Task: estimate the DD-PBE0 on HSE06 geometries result for C on O's site next to Zn on Ga's site in β-Ga2O3 (C2/m) (charge 0, spin 1/2, on the Ga site with 4 O at a mean 1.84 Å and the O site with 3 Ga at a mean 1.87 Å, about C1 symmetry, nucleus: C with 1 O at 1.46 Å, 2 Ga at 1.99 to 2.00 Å and 1 Zn at 2.15 Å, part of the defect and with the most spin).
Answer: isotropic ¹³C hyperfine coupling a 80.1 MHz, axial ¹³C hyperfine coupling b (A∥ = a + 2b) 65.9 MHz and net spin on the atom (in its Voronoi cell) 0.655 electrons

Q: What does r²SCAN+rVV10//rev-vdW-DF2 give for CH₃C(CH)N on θ-CuAl₂(101), Al/Cu termination (remark: the same calculation in rev-vdW-DF2 missed its lab check; the surface itself rearranges)?
A: The formation energy (against CH4(g), NH3(g) and H2(g)) is 2.95 eV.